First-principles data

[hybrid DFT (HSE06)] Σ29 (520)[001] symmetric tilt grain boundary in diamond-cubic Si (remark: from thin grains and few k-points, so it can be tenths of an eV off): calculated band gap = 1.37 eV, highest occupied level relative to the bulk valence band maximum = -0.16 eV, lowest empty level relative to the bulk conduction band minimum = 0.07 eV
[HSE06 on r2SCAN geometries] aluminium nitride (P63mc), B4 structure, tensile axis ∥ [10-11], uniaxial stress state (remark: on a coarse k-mesh that may miss the band edges): band gap (at r2SCAN's highest stress) = 3.56 eV